Calculated properties

Formula  Symmetry  Case  Functional  Remark  Enthalpy relative to the P42/mnm structure [meV/atom]
carbon diselenide (CSe2)  Pbcn  pressure: 2 GPa  rVV10  -  -20.49
CS2  Pbcn  at 2 GPa  OFR2  doubtful: it includes the strain energy of another functional's geometry  -10.85
elemental sulfur (S)  P4_12_12  pressure: 4 GPa  DFT-LDA  doubtful: it includes the strain energy of another functional's geometry  -7.40
RhIn3  Pnma  at 4 GPa  OFR2  doubtful: it includes the strain energy of another functional's geometry  -19.41
carbon ditelluride (CTe2)  P4_12_12  pressure: 2 GPa  rVV10  -  -269.4